Computed values

Within MACE-MPA-0 (machine-learned potential), tetragonal Mn5Fe3 [I4/mmm] is found to have a shear modulus (VRH average) of 91.05 GPa, a VRH Young's modulus of 228.3 GPa, an elastic stiffness coefficient c11 of 304.4 GPa, an elastic stiffness coefficient c12 of 25.59 GPa, an elastic stiffness coefficient c13 of 118.0 GPa and an elastic stiffness coefficient c33 of 264.9 GPa. monoclinic InAlS3 [Cm] was studied in TASK, where its hole eff. mass (directional harmonic avg.) equals 0.828 m_e. tetragonal RbKCd2F6 [P4/mmm] (keeping the RbKHg2F6 lattice) was studied in HSE06@PBE, where its calculated band gap E_g equals 4.96 eV. rhombohedral Ga2TeSe [R3m] ((0001)-plane biaxial strain: -3.6%) was studied in r2SCAN+D3(BJ), where its length of lattice vector a equals 3.780 Å, its unit-cell parameter c equals 25.25 Å, its theoretical density equals 5.516 g/cc, its mean nearest-neighbor separation equals 2.473 Å, its d_min(Se–first shell) equals 2.467 Å and its d_max from Se to its first coordination shell equals 2.467 Å.